Relaxed structures from a DFT study of Sc on Ga's site at the threading edge (a-type) dislocation in GaN (P63mc)

They can include metastable forms and reference structures, such as a clean host or a free molecule. Learned potentials proposed many of the starting structures, and made any amorphous part.

The defect in the dipole's cell (Ga339N340Sc, charge +2), relaxed in r2SCAN:
680
Lattice="27.1054 0 -0.0001 1.511 27.6512 -0.0001 0 0 10.3674" pbc="T T T"
Ga 16.182 1.619 0
Ga 22.867 1.61 0
Ga 12.814 1.775 -0.001
Ga 26.254 1.761 0
Ga 2.561 1.942 -0.001
Ga 9.422 1.953 -0.001
Ga 5.996 2.119 -0.001
Ga 4.133 4.719 0.009
Ga 7.855 4.737 0.01
Ga 21.074 9.766 -0.001
Ga 24.168 9.844 0
Ga 27.198 10.04 0.001
Ga 11.893 10.129 0
Ga 3.006 10.39 -0.001
Ga 8.977 10.432 -0.001
Ga 19.518 12.534 0.002
Ga 22.58 12.556 0.002
Ga 16.49 12.678 -0.001
Ga 25.594 12.753 0
Ga 4.449 13.283 0
Ga 7.519 13.304 0
Ga 21.038 15.25 0.004
Ga 18.035 15.396 0.005
Ga 24.034 15.444 0.005
Ga 15.067 15.652 -0.001
Ga 26.99 15.759 -0.001
Ga 12.074 15.861 -0.001
Ga 2.899 15.978 0
Ga 9.047 16.021 0
Ga 5.971 16.064 0
Ga 19.607 18.056 0.029
Ga 22.45 18.084 0.027
Ga 16.692 18.401 0.002
Ga 25.365 18.466 0.002
Ga 13.676 18.603 0.002
Ga 1.292 18.685 0.002
Ga 10.614 18.75 0
Ga 4.387 18.801 0
Ga 7.507 18.821 -0.001
Ga 18.603 21.129 0.019
Ga 23.457 21.158 0.018
Ga 15.465 21.305 0.008
Ga 26.608 21.355 0.007
Ga 2.696 21.5 -0.001
Ga 12.296 21.457 -0.001
Ga 17.446 23.912 0.005
Ga 24.627 23.935 0.005
Ga 14.1 24.097 0.001
Ga 27.992 24.123 0.001
Ga 19.334 26.507 0.005
Ga 22.731 26.51 0.005
Ga 15.924 26.675 0.002
Ga 26.158 26.681 0.002
Ga 2.456 26.857 0
Ga 12.541 26.852 0
N 5.208 7.798 1.935
N 6.785 7.809 1.936
N 17.976 9.811 1.943
N 21.078 9.775 1.943
N 24.173 9.855 1.943
N 14.903 9.951 1.945
N 11.873 10.143 1.944
N 27.215 10.051 1.942
N 3.037 10.378 1.925
N 8.941 10.421 1.925
N 5.988 10.655 1.91
N 19.526 12.556 1.936
N 22.574 12.577 1.935
N 16.501 12.7 1.94
N 25.583 12.772 1.938
N 13.507 12.912 1.942
N 1.436 13.067 1.936
N 10.533 13.136 1.936
N 4.438 13.297 1.93
N 7.527 13.318 1.931
N 21.037 15.288 1.921
N 18.044 15.424 1.936
N 24.024 15.47 1.935
N 15.081 15.68 1.943
N 26.975 15.781 1.94
N 12.086 15.879 1.941
N 2.887 15.992 1.938
N 9.058 16.034 1.938
N 5.97 16.072 1.938
N 19.571 18.103 1.929
N 22.486 18.124 1.927
N 16.685 18.435 1.941
N 25.371 18.496 1.939
N 13.677 18.621 1.944
N 1.292 18.697 1.942
N 4.387 18.805 1.943
N 7.51 18.825 1.943
N 10.619 18.76 1.943
N 19.521 1.527 1.964
N 16.189 1.588 1.966
N 22.861 1.575 1.966
N 26.256 1.731 1.964
N 12.813 1.75 1.964
N 2.565 1.917 1.966
N 9.418 1.931 1.966
N 5.995 2.095 1.975
N 17.881 4.276 1.958
N 21.165 4.262 1.958
N 24.475 4.335 1.96
N 14.584 4.371 1.96
N 0.735 4.498 1.964
N 11.238 4.538 1.965
N 4.172 4.711 1.978
N 7.815 4.73 1.979
N 19.524 7.006 1.951
N 22.736 7.028 1.951
N 16.32 7.071 1.952
N 25.961 7.143 1.953
N 13.114 7.211 1.954
N 2.103 7.362 1.95
N 9.883 7.414 1.951
N 18.55 21.151 1.952
N 23.503 21.175 1.951
N 15.462 21.303 1.958
N 26.609 21.348 1.957
N 2.696 21.491 1.951
N 9.109 21.544 1.951
N 12.298 21.454 1.951
N 5.904 21.558 1.95
N 21.031 23.635 2.015
N 17.486 23.889 1.974
N 24.585 23.906 1.973
N 14.116 24.072 1.961
N 27.977 24.093 1.961
N 4.209 24.233 1.958
N 10.799 24.22 1.959
N 7.507 24.278 1.958
N 19.345 26.458 1.977
N 22.72 26.458 1.976
N 15.93 26.642 1.966
N 26.152 26.643 1.965
N 2.452 26.824 1.963
N 12.546 26.823 1.963
N 5.835 26.977 1.965
N 9.177 26.977 1.965
Ga 19.908 19.943 2.465
Ga 22.147 19.964 2.463
Ga 17.848 0.674 2.593
Ga 21.194 0.673 2.593
Ga 14.467 0.831 2.593
Ga 24.59 0.829 2.593
Ga 0.892 1.006 2.594
Ga 11.082 1.009 2.594
Ga 4.31 1.175 2.593
Ga 7.68 1.176 2.592
Ga 16.217 3.437 2.591
Ga 19.52 3.377 2.591
Ga 22.831 3.422 2.591
Ga 12.882 3.588 2.593
Ga 26.185 3.566 2.593
Ga 2.48 3.748 2.601
Ga 9.503 3.765 2.601
Ga 5.996 3.963 2.607
Ga 17.908 6.118 2.59
Ga 21.135 6.103 2.59
Ga 14.685 6.214 2.59
Ga 24.374 6.174 2.591
Ga 0.525 6.329 2.593
Ga 11.453 6.374 2.593
Ga 3.797 6.514 2.606
Ga 8.197 6.536 2.607
Ga 19.519 8.842 2.592
Ga 16.401 8.911 2.593
Ga 22.65 8.863 2.592
Ga 25.757 8.978 2.595
Ga 13.323 9.054 2.594
Ga 1.698 9.187 2.601
Ga 10.294 9.248 2.6
Ga 4.606 9.574 2.608
Ga 7.384 9.592 2.608
Ga 17.977 11.641 2.592
Ga 21.057 11.6 2.591
Ga 24.132 11.684 2.592
Ga 14.943 11.793 2.592
Ga 27.153 11.894 2.592
Ga 11.946 11.996 2.592
Ga 3.006 12.206 2.595
Ga 8.975 12.25 2.594
Ga 5.989 12.422 2.598
Ga 19.509 14.368 2.59
Ga 22.576 14.39 2.589
Ga 16.492 14.53 2.591
Ga 25.587 14.601 2.59
Ga 13.519 14.761 2.59
Ga 1.441 14.9 2.591
Ga 10.528 14.971 2.59
Ga 4.448 15.106 2.594
Ga 7.508 15.127 2.593
Ga 21.036 17.079 2.577
Ga 18.044 17.241 2.589
Ga 24.025 17.286 2.588
Ga 15.117 17.526 2.59
Ga 26.949 17.618 2.59
Ga 12.106 17.717 2.59
Ga 2.869 17.816 2.592
Ga 5.955 17.895 2.591
Ga 9.05 17.859 2.591
Ga 16.946 20.258 2.6
Ga 25.118 20.312 2.599
Ga 1.144 20.522 2.59
Ga 13.831 20.453 2.589
Ga 4.32 20.633 2.589
Ga 10.679 20.591 2.588
Ga 7.504 20.654 2.588
Ga 19.136 22.923 2.601
Ga 22.93 22.944 2.6
Ga 15.735 23.128 2.586
Ga 26.345 23.168 2.587
Ga 2.579 23.32 2.588
Ga 12.417 23.286 2.587
Ga 5.87 23.391 2.588
Ga 9.139 23.378 2.588
Ga 21.031 25.54 2.599
Ga 17.587 25.726 2.592
Ga 24.485 25.74 2.592
Ga 14.194 25.905 2.591
Ga 27.898 25.923 2.591
Ga 4.174 26.071 2.59
Ga 7.506 26.118 2.59
Ga 10.831 26.059 2.59
N 17.911 6.124 4.544
N 21.129 6.111 4.543
N 14.706 6.216 4.543
N 24.352 6.181 4.543
N 0.454 6.326 4.542
N 11.528 6.366 4.543
N 3.57 6.495 4.528
N 8.429 6.516 4.528
N 19.516 8.838 4.536
N 16.401 8.902 4.536
N 22.645 8.859 4.535
N 13.337 9.04 4.536
N 25.745 8.967 4.534
N 1.667 9.167 4.535
N 10.328 9.222 4.536
N 4.541 9.54 4.51
N 7.451 9.557 4.511
N 17.967 11.626 4.53
N 21.057 11.589 4.53
N 24.143 11.669 4.53
N 14.935 11.778 4.533
N 27.161 11.879 4.532
N 11.939 11.975 4.535
N 3.006 12.193 4.525
N 8.977 12.235 4.525
N 5.989 12.376 4.515
N 19.5 14.342 4.521
N 22.589 14.364 4.521
N 16.49 14.522 4.53
N 25.593 14.594 4.529
N 13.514 14.743 4.535
N 1.447 14.889 4.53
N 10.521 14.956 4.531
N 4.454 15.085 4.527
N 7.5 15.106 4.527
N 21.039 17.004 4.496
N 18.079 17.241 4.522
N 23.994 17.288 4.521
N 15.143 17.515 4.537
N 26.925 17.611 4.535
N 12.115 17.706 4.537
N 2.86 17.807 4.534
N 9.047 17.848 4.535
N 5.95 17.886 4.534
N 20.246 19.858 4.534
N 21.813 19.872 4.533
N 13.89 20.449 4.548
N 28.192 20.521 4.546
N 4.301 20.635 4.543
N 10.696 20.59 4.543
N 7.502 20.656 4.542
N 5.866 23.405 4.548
N 9.141 23.39 4.549
N 17.844 0.696 4.56
N 21.198 0.697 4.56
N 14.467 0.854 4.557
N 24.59 0.857 4.556
N 0.892 1.038 4.557
N 11.081 1.035 4.557
N 4.315 1.212 4.562
N 7.674 1.211 4.562
N 19.519 3.393 4.552
N 22.831 3.442 4.552
N 16.216 3.453 4.552
N 12.886 3.605 4.553
N 26.181 3.588 4.553
N 2.475 3.772 4.563
N 9.508 3.785 4.563
N 5.996 4.032 4.58
N 17.12 20.249 4.557
N 24.949 20.306 4.555
N 19.196 22.938 4.579
N 22.871 22.96 4.578
N 15.765 23.133 4.554
N 26.316 23.177 4.553
N 2.567 23.335 4.55
N 12.428 23.296 4.551
N 21.032 25.575 4.586
N 17.596 25.742 4.56
N 24.476 25.76 4.56
N 14.199 25.925 4.556
N 27.892 25.948 4.555
N 4.175 26.098 4.555
N 7.506 26.14 4.554
N 10.829 26.083 4.555
Ga 4.882 7.721 5.099
Ga 7.114 7.736 5.1
Ga 19.647 18.095 5.142
Ga 22.414 18.116 5.144
Ga 16.186 1.613 5.183
Ga 19.52 1.551 5.184
Ga 22.862 1.604 5.183
Ga 12.817 1.771 5.183
Ga 26.251 1.757 5.183
Ga 2.559 1.937 5.184
Ga 9.424 1.948 5.184
Ga 5.996 2.12 5.183
Ga 17.882 4.289 5.18
Ga 21.162 4.277 5.181
Ga 14.592 4.384 5.179
Ga 24.465 4.352 5.18
Ga 0.711 4.508 5.179
Ga 11.263 4.543 5.178
Ga 4.124 4.729 5.188
Ga 7.865 4.747 5.188
Ga 19.522 7.008 5.18
Ga 22.719 7.031 5.179
Ga 16.334 7.071 5.179
Ga 25.91 7.144 5.179
Ga 13.167 7.208 5.178
Ga 1.946 7.352 5.185
Ga 10.044 7.401 5.185
Ga 17.973 9.8 5.182
Ga 21.074 9.765 5.182
Ga 24.165 9.845 5.183
Ga 14.911 9.94 5.182
Ga 27.193 10.044 5.184
Ga 11.897 10.131 5.183
Ga 3.008 10.382 5.182
Ga 8.974 10.422 5.182
Ga 5.99 10.588 5.172
Ga 19.518 12.533 5.183
Ga 22.58 12.555 5.183
Ga 16.495 12.686 5.181
Ga 25.589 12.761 5.181
Ga 13.501 12.894 5.181
Ga 1.443 13.06 5.182
Ga 10.529 13.127 5.182
Ga 4.45 13.275 5.183
Ga 7.517 13.295 5.183
Ga 21.038 15.243 5.181
Ga 18.05 15.411 5.176
Ga 24.02 15.458 5.176
Ga 15.075 15.66 5.182
Ga 26.983 15.767 5.182
Ga 12.079 15.863 5.183
Ga 2.896 15.978 5.183
Ga 9.048 16.019 5.183
Ga 5.97 16.062 5.183
Ga 16.723 18.413 5.185
Ga 25.336 18.477 5.185
Ga 13.693 18.605 5.184
Ga 1.278 18.686 5.184
Ga 10.62 18.75 5.184
Ga 4.381 18.8 5.183
Ga 7.507 18.82 5.183
Ga 18.849 21.107 5.158
Ga 23.211 21.131 5.157
Ga 15.553 21.295 5.169
Ga 26.522 21.345 5.169
Ga 2.669 21.496 5.18
Ga 9.113 21.547 5.181
Ga 12.325 21.453 5.18
Ga 5.897 21.564 5.181
Ga 21.032 23.702 5.213
Ga 17.504 23.902 5.181
Ga 24.568 23.923 5.181
Ga 14.126 24.086 5.181
Ga 27.967 24.112 5.181
Ga 10.8 24.234 5.181
Ga 4.206 24.251 5.181
Ga 7.507 24.291 5.181
Ga 19.339 26.494 5.185
Ga 22.726 26.497 5.185
Ga 15.932 26.666 5.185
Ga 26.15 26.672 5.185
Ga 12.546 26.845 5.183
Ga 2.451 26.85 5.183
Ga 5.838 26.998 5.182
Ga 9.174 26.996 5.182
N 19.521 1.525 7.15
N 16.189 1.587 7.149
N 22.861 1.574 7.148
N 12.814 1.749 7.148
N 26.255 1.73 7.147
N 17.881 4.274 7.142
N 21.165 4.26 7.142
N 24.475 4.335 7.143
N 14.584 4.371 7.144
N 0.735 4.496 7.147
N 11.239 4.536 7.148
N 19.524 7.004 7.135
N 22.736 7.026 7.135
N 16.32 7.07 7.136
N 25.961 7.142 7.137
N 13.115 7.211 7.139
N 2.103 7.36 7.144
N 9.882 7.412 7.144
N 5.213 7.8 7.149
N 17.976 9.809 7.127
N 21.078 9.772 7.126
N 24.173 9.853 7.126
N 14.904 9.951 7.129
N 11.874 10.143 7.129
N 27.214 10.052 7.127
N 3.036 10.379 7.112
N 8.941 10.421 7.112
N 5.988 10.658 7.089
N 19.525 12.548 7.118
N 22.575 12.57 7.118
N 16.504 12.7 7.122
N 25.581 12.773 7.121
N 13.508 12.914 7.126
N 1.434 13.069 7.12
N 10.533 13.137 7.121
N 4.436 13.299 7.113
N 7.527 13.32 7.113
N 21.037 15.268 7.105
N 18.053 15.419 7.111
N 24.014 15.467 7.11
N 15.086 15.682 7.126
N 26.969 15.783 7.123
N 12.089 15.88 7.124
N 2.883 15.994 7.121
N 9.059 16.035 7.122
N 5.97 16.073 7.121
N 19.608 18.077 7.074
N 22.445 18.104 7.076
N 16.705 18.432 7.128
N 25.349 18.494 7.127
N 13.686 18.622 7.127
N 1.282 18.698 7.125
N 4.384 18.805 7.126
N 7.51 18.825 7.127
N 10.622 18.76 7.127
N 18.667 21.121 7.097
N 23.395 21.147 7.096
N 15.474 21.313 7.12
N 26.599 21.358 7.119
N 2.692 21.492 7.131
N 9.11 21.544 7.133
N 12.303 21.455 7.131
N 5.903 21.558 7.133
N 17.483 23.877 7.144
N 24.589 23.895 7.143
N 14.115 24.072 7.141
N 27.978 24.092 7.14
N 4.209 24.233 7.141
N 10.799 24.22 7.141
N 7.507 24.277 7.141
N 15.932 26.637 7.149
N 26.151 26.639 7.149
N 2.452 26.824 7.146
N 12.546 26.823 7.146
N 5.835 26.977 7.148
N 9.177 26.977 7.149
N 2.565 1.918 7.151
N 9.418 1.932 7.152
N 5.995 2.095 7.159
N 4.171 4.713 7.16
N 7.815 4.733 7.16
N 6.778 7.811 7.15
N 21.032 23.624 7.229
N 19.341 26.457 7.156
N 22.725 26.458 7.156
Ga 17.845 0.675 7.778
Ga 21.197 0.675 7.778
Ga 14.468 0.829 7.776
Ga 24.59 0.828 7.776
Ga 0.893 1.007 7.777
Ga 11.081 1.01 7.777
Ga 4.31 1.175 7.775
Ga 7.68 1.177 7.775
Ga 16.216 3.437 7.775
Ga 19.52 3.377 7.775
Ga 22.831 3.422 7.775
Ga 12.881 3.588 7.775
Ga 26.186 3.566 7.776
Ga 2.483 3.752 7.78
Ga 9.499 3.77 7.779
Ga 5.996 3.965 7.781
Ga 17.908 6.117 7.774
Ga 21.135 6.102 7.774
Ga 14.685 6.213 7.774
Ga 24.374 6.173 7.774
Ga 0.529 6.328 7.771
Ga 11.449 6.374 7.77
Ga 3.824 6.529 7.772
Ga 8.17 6.551 7.773
Ga 19.519 8.84 7.776
Ga 16.4 8.91 7.776
Ga 22.65 8.861 7.776
Ga 25.758 8.976 7.777
Ga 13.323 9.054 7.777
Ga 1.699 9.186 7.779
Ga 10.293 9.246 7.779
Ga 4.61 9.56 7.761
Ga 7.379 9.577 7.761
Ga 17.976 11.636 7.776
Ga 21.057 11.595 7.776
Ga 24.134 11.68 7.776
Ga 14.943 11.793 7.775
Ga 27.152 11.894 7.774
Ga 11.946 11.997 7.774
Ga 3.007 12.206 7.773
Ga 8.974 12.249 7.773
Ga 5.988 12.421 7.772
Ga 19.507 14.352 7.778
Ga 22.578 14.374 7.777
Ga 16.493 14.527 7.774
Ga 25.586 14.599 7.773
Ga 13.521 14.761 7.773
Ga 1.439 14.901 7.774
Ga 10.529 14.972 7.773
Ga 4.447 15.107 7.775
Ga 7.508 15.128 7.775
Ga 21.035 17.029 7.783
Ga 18.04 17.211 7.778
Ga 24.027 17.258 7.778
Ga 15.119 17.524 7.777
Ga 26.945 17.616 7.777
Ga 12.109 17.718 7.773
Ga 2.866 17.817 7.775
Ga 5.954 17.896 7.774
Ga 9.051 17.86 7.773
Ga 16.909 20.263 7.771
Ga 25.153 20.319 7.77
Ga 1.146 20.523 7.768
Ga 13.829 20.455 7.768
Ga 4.319 20.633 7.77
Ga 10.68 20.591 7.77
Ga 7.504 20.655 7.77
Ga 19.092 22.914 7.788
Ga 22.975 22.937 7.787
Ga 15.724 23.135 7.774
Ga 26.356 23.175 7.773
Ga 2.582 23.321 7.77
Ga 12.414 23.287 7.77
Ga 5.871 23.391 7.771
Ga 9.139 23.378 7.771
Ga 21.032 25.574 7.776
Ga 17.586 25.721 7.777
Ga 24.486 25.736 7.777
Ga 14.192 25.906 7.774
Ga 27.9 25.924 7.774
Ga 4.175 26.071 7.773
Ga 7.506 26.118 7.773
Ga 10.83 26.06 7.773
Ga 19.625 19.748 7.874
Ga 22.436 19.775 7.875
N 17.837 0.706 9.745
N 21.206 0.708 9.744
N 14.462 0.86 9.739
N 24.595 0.864 9.739
N 0.897 1.044 9.74
N 11.076 1.042 9.741
N 4.316 1.215 9.746
N 7.673 1.214 9.746
N 19.519 3.395 9.736
N 22.833 3.447 9.735
N 16.213 3.458 9.736
N 12.882 3.609 9.737
N 26.184 3.592 9.736
N 2.482 3.782 9.745
N 9.501 3.795 9.746
N 17.91 6.125 9.727
N 21.13 6.112 9.727
N 14.701 6.217 9.727
N 24.357 6.183 9.726
N 0.466 6.324 9.723
N 11.514 6.364 9.723
N 3.63 6.505 9.716
N 8.367 6.525 9.717
N 19.516 8.839 9.72
N 16.399 8.902 9.72
N 22.647 8.859 9.719
N 13.331 9.037 9.719
N 25.75 8.966 9.718
N 1.68 9.165 9.717
N 10.316 9.222 9.718
N 4.564 9.558 9.687
N 7.431 9.576 9.687
N 17.967 11.626 9.715
N 21.058 11.59 9.714
N 24.144 11.669 9.714
N 14.931 11.773 9.716
N 27.167 11.873 9.715
N 11.934 11.971 9.718
N 3.013 12.191 9.706
N 8.971 12.235 9.707
N 5.99 12.393 9.694
N 19.499 14.346 9.707
N 22.59 14.368 9.707
N 16.48 14.51 9.711
N 25.603 14.582 9.71
N 13.507 14.736 9.717
N 1.454 14.882 9.712
N 10.517 14.954 9.714
N 4.456 15.088 9.709
N 7.501 15.109 9.709
N 21.038 17.03 9.691
N 18.049 17.213 9.701
N 24.022 17.261 9.701
N 15.118 17.502 9.719
N 26.949 17.598 9.716
N 12.103 17.702 9.719
N 2.87 17.804 9.716
N 9.044 17.848 9.717
N 5.953 17.886 9.716
N 19.797 19.819 9.698
N 22.26 19.848 9.698
N 16.956 20.244 9.719
N 25.112 20.302 9.718
N 13.837 20.447 9.725
N 1.138 20.52 9.723
N 4.317 20.635 9.724
N 10.679 20.589 9.725
N 7.502 20.656 9.724
N 19.026 22.902 9.739
N 23.043 22.931 9.737
N 15.714 23.139 9.74
N 26.367 23.184 9.739
N 2.583 23.339 9.733
N 12.411 23.3 9.734
N 5.87 23.407 9.732
N 9.137 23.392 9.732
N 21.033 25.63 9.748
N 17.583 25.75 9.744
N 24.49 25.77 9.743
N 14.19 25.934 9.739
N 27.902 25.957 9.738
N 4.179 26.102 9.738
N 7.506 26.143 9.737
N 10.825 26.087 9.738
N 5.996 4.036 9.761
Sc 21.032 23.604 10.283
Ga 19.521 1.553 10.366
Ga 17.881 4.29 10.364
Ga 21.162 4.278 10.364
Ga 14.59 4.386 10.363
Ga 24.467 4.355 10.364
Ga 0.713 4.506 10.364
Ga 11.26 4.542 10.364
Ga 19.522 7.009 10.364
Ga 22.721 7.032 10.363
Ga 16.332 7.071 10.363
Ga 25.915 7.144 10.362
Ga 13.162 7.208 10.361
Ga 1.946 7.35 10.364
Ga 10.043 7.4 10.364
Ga 4.798 7.806 10.355
Ga 7.197 7.825 10.357
Ga 17.972 9.8 10.366
Ga 14.907 9.937 10.366
Ga 5.991 10.626 10.365
Ga 13.497 12.89 10.365
Ga 1.446 13.057 10.365
Ga 10.527 13.126 10.366
Ga 9.106 21.549 10.366
Ga 5.903 21.565 10.365
Ga 10.791 24.238 10.366
Ga 4.214 24.256 10.366
Ga 7.507 24.294 10.366
Ga 5.839 27.001 10.366
Ga 9.172 26.999 10.366
